Within HSE06, CsK2InBr6 in R3 is found to have a calculated smallest direct gap of 4.24 eV and a calculated SOC-corrected band gap of 4.02 eV.